Relaxed structures from a DFT study of the etch step (*Si)2(*SiH)SnH + H(g) → (*Si)2SnH2 + *SiH• (H• breaking the Sn-Si dimer bond, from the Sn side; Sn in place of the reacting Si atom) on Si(100)-(2×1), with one H on each dimer atom

They can include metastable forms, forms that only their symmetry keeps from distorting, and reference structures, such as a clean host or a free molecule. Many lattices were held, and may come from another functional. Learned potentials proposed many of the starting structures, and made any amorphous part.

A slab (25 H, 55 Si and 1 Sn atoms, net moment 1 μB), relaxed in r2SCAN+rVV10 with the first 32 atoms held:
81
Lattice="10.8715 0 0 0 10.8715 0 0 0 25" pbc="T T F"
H 0.806 0.806 6.005
H 6.239 0.804 6
H 1.912 1.912 6.005
H 7.35 1.914 6
H 3.524 3.524 6.005
H 8.957 3.522 6
H 4.63 4.63 6.005
H 10.068 4.632 6
H 0.804 6.239 6
H 6.242 6.242 6.005
H 7.348 7.348 6.005
H 1.914 7.35 6
H 3.522 8.957 6
H 8.959 8.959 6.005
H 4.632 10.068 6
H 10.066 10.066 6.005
Si 0 0 6.928
Si 5.436 0 6.928
Si 2.718 2.718 6.928
Si 8.154 2.718 6.928
Si 0 5.436 6.928
Si 5.436 5.436 6.928
Si 2.718 8.154 6.928
Si 8.154 8.154 6.928
Si 4.077 1.359 8.287
Si 9.513 1.359 8.287
Si 1.359 4.077 8.287
Si 6.795 4.077 8.287
Si 4.077 6.795 8.287
Si 9.513 6.795 8.287
Si 1.359 9.513 8.287
Si 6.795 9.513 8.287
Si 8.13 0.023 9.64
Si 5.457 2.697 9.646
Si 10.865 2.735 9.643
Si 8.158 5.421 9.638
Si 2.694 5.459 9.644
Si 0.028 8.125 9.641
Si 5.419 8.16 9.643
Si 2.733 10.867 9.638
Si 4.073 4.08 10.924
Si 9.515 9.508 10.905
Si 1.383 1.381 10.954
Si 9.506 4.077 11.038
Si 6.773 6.77 10.955
Si 4.077 9.519 11.037
Si 6.795 1.361 11.08
Si 1.364 6.791 11.089
Si 8.156 8.15 12.225
Si 0.004 10.868 12.221
Si 2.751 2.752 12.295
Si 5.402 5.402 12.296
Si 5.426 10.85 12.449
Si 8.176 2.728 12.451
Si 10.837 5.427 12.452
Si 2.727 8.189 12.452
Si 9.575 1.267 13.7
Si 4.023 1.396 13.732
Si 1.332 3.964 13.717
Si 6.757 4.129 13.734
Si 4.189 6.821 13.718
Si 9.437 6.87 13.716
Si 6.885 9.452 13.701
Si 1.282 9.588 13.715
Si 2.206 0.494 14.944
Si 0.469 2.165 14.938
Si 7.657 5.947 14.945
Si 5.987 7.685 14.938
Si 10.361 8.664 14.93
Si 8.661 10.364 14.92
Si 5.484 2.666 15.06
Sn 2.673 5.479 15.294
H 6.426 1.724 15.737
H 4.75 3.399 16.133
H 1.585 6.566 16.098
H 2.568 0.111 16.341
H 0.093 2.552 16.33
H 8.04 5.587 16.342
H 5.6 8.061 16.33
H 10.714 8.313 16.335
H 8.289 10.737 16.316

A slab (25 H, 55 Si and 1 Sn atoms, net moment 1 μB), relaxed in r2SCAN+rVV10 with the first 32 atoms held:
81
Lattice="10.8715 0 0 0 10.8715 0 0 0 25" pbc="T T F"
H 0.806 0.806 6.005
H 6.239 0.804 6
H 1.912 1.912 6.005
H 7.35 1.914 6
H 3.524 3.524 6.005
H 8.957 3.522 6
H 4.63 4.63 6.005
H 10.068 4.632 6
H 0.804 6.239 6
H 6.242 6.242 6.005
H 7.348 7.348 6.005
H 1.914 7.35 6
H 3.522 8.957 6
H 8.959 8.959 6.005
H 4.632 10.068 6
H 10.066 10.066 6.005
Si 0 0 6.928
Si 5.436 0 6.928
Si 2.718 2.718 6.928
Si 8.154 2.718 6.928
Si 0 5.436 6.928
Si 5.436 5.436 6.928
Si 2.718 8.154 6.928
Si 8.154 8.154 6.928
Si 4.077 1.359 8.287
Si 9.513 1.359 8.287
Si 1.359 4.077 8.287
Si 6.795 4.077 8.287
Si 4.077 6.795 8.287
Si 9.513 6.795 8.287
Si 1.359 9.513 8.287
Si 6.795 9.513 8.287
Si 8.128 0.025 9.642
Si 5.455 2.699 9.646
Si 10.863 2.737 9.641
Si 8.159 5.421 9.639
Si 2.694 5.46 9.645
Si 0.027 8.127 9.642
Si 5.417 8.163 9.641
Si 2.733 10.866 9.638
Si 1.379 1.381 10.949
Si 4.072 4.081 10.928
Si 9.514 9.51 10.907
Si 9.51 4.082 11.039
Si 6.773 6.775 10.95
Si 4.072 9.516 11.039
Si 6.791 1.364 11.083
Si 1.363 6.793 11.089
Si 0.001 -0.001 12.223
Si 8.154 8.152 12.225
Si 2.743 2.751 12.292
Si 5.403 5.412 12.291
Si 5.425 10.848 12.45
Si 8.179 2.729 12.451
Si 10.841 5.426 12.456
Si 2.729 8.186 12.457
Si 9.574 1.272 13.701
Si 4.011 1.391 13.729
Si 1.342 3.973 13.728
Si 6.763 4.144 13.728
Si 4.18 6.812 13.728
Si 9.437 6.874 13.718
Si 6.882 9.452 13.702
Si 1.279 9.59 13.716
Si 2.2 0.497 14.949
Si 0.469 2.173 14.941
Si 7.657 5.954 14.949
Si 5.981 7.685 14.94
Si 10.353 8.674 14.933
Si 8.651 10.376 14.921
Si 5.338 2.816 14.98
Sn 2.665 5.487 15.318
H 1.57 6.579 16.083
H 5.922 2.234 16.223
H 2.572 0.118 16.343
H 0.09 2.557 16.332
H 8.033 5.581 16.344
H 5.597 8.064 16.332
H 10.708 8.32 16.337
H 8.27 10.757 16.313
H 3.493 4.657 16.572

A slab (25 H, 55 Si and 1 Sn atoms, net moment 1 μB), relaxed in r2SCAN+rVV10 with the first 32 atoms held:
81
Lattice="10.8715 0 0 0 10.8715 0 0 0 25" pbc="T T F"
H 0.806 0.806 6.005
H 6.239 0.804 6
H 1.912 1.912 6.005
H 7.35 1.914 6
H 3.524 3.524 6.005
H 8.957 3.522 6
H 4.63 4.63 6.005
H 10.068 4.632 6
H 0.804 6.239 6
H 6.242 6.242 6.005
H 7.348 7.348 6.005
H 1.914 7.35 6
H 3.522 8.957 6
H 8.959 8.959 6.005
H 4.632 10.068 6
H 10.066 10.066 6.005
Si 0 0 6.928
Si 5.436 0 6.928
Si 2.718 2.718 6.928
Si 8.154 2.718 6.928
Si 0 5.436 6.928
Si 5.436 5.436 6.928
Si 2.718 8.154 6.928
Si 8.154 8.154 6.928
Si 4.077 1.359 8.287
Si 9.513 1.359 8.287
Si 1.359 4.077 8.287
Si 6.795 4.077 8.287
Si 4.077 6.795 8.287
Si 9.513 6.795 8.287
Si 1.359 9.513 8.287
Si 6.795 9.513 8.287
Si 8.13 0.023 9.641
Si 5.457 2.697 9.645
Si 10.864 2.736 9.644
Si 8.158 5.421 9.638
Si 2.694 5.46 9.643
Si 0.027 8.126 9.641
Si 5.418 8.161 9.644
Si 2.732 10.867 9.638
Si 4.073 4.08 10.922
Si 9.515 9.509 10.906
Si 1.382 1.38 10.953
Si 9.504 4.078 11.039
Si 6.774 6.773 10.954
Si 4.076 9.52 11.038
Si 6.793 1.362 11.079
Si 1.362 6.792 11.087
Si 8.157 8.151 12.226
Si 0.001 10.87 12.224
Si 2.752 2.75 12.29
Si 5.404 5.402 12.291
Si 8.174 2.729 12.453
Si 10.835 5.43 12.45
Si 2.724 8.191 12.453
Si 5.426 10.852 12.45
Si 9.574 1.271 13.702
Si 4.023 1.398 13.732
Si 1.336 3.968 13.707
Si 6.754 4.131 13.735
Si 4.195 6.826 13.709
Si 9.437 6.873 13.72
Si 6.888 9.456 13.701
Si 1.279 9.592 13.719
Si 2.205 0.501 14.944
Si 0.471 2.175 14.933
Si 7.656 5.949 14.946
Si 5.988 7.689 14.936
Si 10.359 8.668 14.935
Si 8.659 10.37 14.925
Si 5.471 2.68 15.063
Sn 2.666 5.494 15.278
H 6.404 1.748 15.764
H 1.538 6.598 16.002
H 4.719 3.43 16.112
H 2.565 0.122 16.342
H 0.098 2.57 16.323
H 8.034 5.588 16.344
H 5.59 8.063 16.325
H 10.714 8.315 16.339
H 8.281 10.745 16.319

A slab (25 H, 55 Si and 1 Sn atoms, net moment 1 μB), relaxed in r2SCAN+rVV10 with the first 32 atoms held:
81
Lattice="10.8715 0 0 0 10.8715 0 0 0 25" pbc="T T F"
H 0.806 0.806 6.006
H 6.239 0.804 6
H 1.912 1.912 6.006
H 7.35 1.914 6
H 3.524 3.524 6.006
H 8.957 3.522 6
H 4.63 4.63 6.006
H 10.068 4.632 6
H 0.804 6.239 6
H 6.242 6.242 6.006
H 7.348 7.348 6.006
H 1.914 7.35 6
H 3.522 8.957 6
H 8.959 8.959 6.006
H 4.632 10.068 6
H 10.066 10.066 6.006
Si 0 0 6.928
Si 5.436 0 6.928
Si 2.718 2.718 6.928
Si 8.154 2.718 6.928
Si 0 5.436 6.928
Si 5.436 5.436 6.928
Si 2.718 8.154 6.928
Si 8.154 8.154 6.928
Si 4.077 1.359 8.287
Si 9.513 1.359 8.287
Si 1.359 4.077 8.287
Si 6.795 4.077 8.287
Si 4.077 6.795 8.287
Si 9.513 6.795 8.287
Si 1.359 9.513 8.287
Si 6.795 9.513 8.287
Si 8.13 0.024 9.642
Si 5.456 2.698 9.647
Si 10.866 2.735 9.642
Si 8.161 5.42 9.639
Si 2.695 5.459 9.646
Si 0.029 8.125 9.643
Si 5.42 8.161 9.641
Si 2.734 10.865 9.64
Si 4.074 4.08 10.928
Si 9.516 9.509 10.907
Si 1.382 1.381 10.952
Si 9.513 4.08 11.039
Si 6.774 6.773 10.951
Si 4.074 9.513 11.039
Si 6.793 1.362 11.083
Si 1.364 6.791 11.092
Si 8.157 8.149 12.225
Si 0.004 10.869 12.224
Si 2.747 2.75 12.295
Si 5.404 5.408 12.293
Si 8.182 2.728 12.45
Si 5.427 10.844 12.449
Si 10.843 5.422 12.458
Si 2.732 8.184 12.459
Si 9.578 1.271 13.702
Si 4.015 1.388 13.728
Si 1.344 3.969 13.731
Si 6.766 4.14 13.728
Si 4.186 6.811 13.73
Si 9.44 6.871 13.718
Si 6.884 9.448 13.702
Si 1.281 9.587 13.717
Si 2.204 0.493 14.949
Si 0.472 2.168 14.945
Si 5.987 7.682 14.944
Si 10.353 8.673 14.932
Si 8.652 10.374 14.92
Si 5.381 2.774 14.991
Si 7.661 5.95 14.95
Sn 2.653 5.502 15.312
H 1.537 6.617 16.009
H 6.08 2.075 16.111
H 2.573 0.109 16.343
H 0.092 2.548 16.337
H 8.042 5.579 16.345
H 5.604 8.062 16.336
H 10.702 8.324 16.339
H 8.273 10.751 16.313
H 3.442 4.713 16.614

A slab (25 H, 55 Si and 1 Sn atoms, net moment 1 μB), relaxed in r2SCAN+rVV10 with the first 32 atoms held:
81
Lattice="10.8715 0 0 0 10.8715 0 0 0 25" pbc="T T F"
H 0.806 0.806 6.005
H 6.239 0.804 6
H 1.912 1.912 6.005
H 7.35 1.914 6
H 3.524 3.524 6.005
H 8.957 3.522 6
H 4.63 4.63 6.005
H 10.068 4.632 6
H 0.804 6.239 6
H 6.242 6.242 6.005
H 7.348 7.348 6.005
H 1.914 7.35 6
H 3.522 8.957 6
H 8.959 8.959 6.005
H 4.632 10.068 6
H 10.066 10.066 6.005
Si 0 0 6.928
Si 5.436 0 6.928
Si 2.718 2.718 6.928
Si 8.154 2.718 6.928
Si 0 5.436 6.928
Si 5.436 5.436 6.928
Si 2.718 8.154 6.928
Si 8.154 8.154 6.928
Si 4.077 1.359 8.287
Si 9.513 1.359 8.287
Si 1.359 4.077 8.287
Si 6.795 4.077 8.287
Si 4.077 6.795 8.287
Si 9.513 6.795 8.287
Si 1.359 9.513 8.287
Si 6.795 9.513 8.287
Si 8.13 0.024 9.64
Si 5.455 2.698 9.647
Si 10.865 2.736 9.643
Si 8.157 5.42 9.637
Si 2.694 5.459 9.646
Si 0.03 8.124 9.642
Si 5.418 8.16 9.643
Si 2.733 10.868 9.637
Si 4.072 4.08 10.928
Si 9.516 9.508 10.903
Si 1.385 1.383 10.954
Si 9.506 4.079 11.036
Si 6.771 6.768 10.954
Si 4.076 9.519 11.036
Si 6.794 1.362 11.08
Si 1.364 6.791 11.092
Si 8.157 8.148 12.22
Si 0.005 10.869 12.219
Si 2.751 2.753 12.3
Si 5.4 5.402 12.3
Si 8.177 2.729 12.45
Si 5.426 10.85 12.449
Si 10.838 5.424 12.453
Si 2.73 8.189 12.453
Si 9.576 1.267 13.696
Si 4.025 1.395 13.735
Si 1.335 3.969 13.724
Si 6.758 4.129 13.736
Si 4.186 6.819 13.723
Si 9.437 6.869 13.713
Si 6.887 9.45 13.697
Si 1.284 9.589 13.712
Si 2.205 0.496 14.944
Si 0.468 2.167 14.937
Si 7.657 5.948 14.945
Si 5.987 7.686 14.936
Si 10.363 8.663 14.923
Si 8.664 10.362 14.914
Si 5.494 2.658 15.062
Sn 2.687 5.467 15.31
H 6.442 1.711 15.722
H 1.6 6.554 16.118
H 4.772 3.38 16.15
H 2.566 0.109 16.34
H 0.088 2.545 16.33
H 8.043 5.588 16.341
H 5.608 8.066 16.329
H 10.715 8.313 16.329
H 8.295 10.732 16.311
